According to DFT (r2SCAN), Al2In2NPAs2 (C2) has a DOS near EF (about ±0.4 eV) of 0.054 states/eV per atom and a ΔE vs. Pmm2 order of -42.86 meV per atom.
At the DFT (PBEsol) level, Fe5Pt6Pd (Cmmm) (spins ferromagnetic) shows a DOS near EF (about ±0.4 eV) of 0.866 states/eV per atom, an electron spin polarization in an energy window around EF of -30.71 % and a highest spin magnetic moment among all atomic sites of 2.986 μB.
According to DFT (r2SCAN), NbHf2O6 (P42/mnm) has a DOS near EF (about ±0.4 eV) of 0.522 states/eV per atom.
According to DFT (r2SCAN), Ge10Sn3SiC2 (Cm) (+1.2% uniaxial strain along [010]) has a DOS near EF (about ±0.4 eV) of 0.135 states/eV per atom, a strain energy of 0.994 meV per atom and a tension-positive uniaxial stress of 1.344 GPa.
At the DFT (PBEsol) level, KVO2 (C2/m) (on the lattice of KCrO2) shows a DOS near EF (about ±0.4 eV) of 0.696 states/eV per atom and a highest spin magnetic moment among all atomic sites of 1.564 μB.
At the rev-vdW-DF2 level, V2Mo2Se3Te5 (Cm) (at 8 GPa) shows a DOS near EF (about ±0.4 eV) of 0.620 states/eV per atom.
At the DFT (r2SCAN) level, Ti2PtAl3 (P63/mmc) (+3% biaxial strain in the (0001) plane, other dimensions held) shows a DOS near EF (about ±0.4 eV) of 0.461 states/eV per atom, an electron spin polarization in an energy window around EF of -10.28 % and a highest spin magnetic moment among all atomic sites of 1.109 μB.
According to DFT (LDA), CdMnSn (P4/nmm) (remark: not the ground state) has a DOS near EF (about ±0.4 eV) of 0.784 states/eV per atom and a highest spin magnetic moment among all atomic sites of 3.242 μB.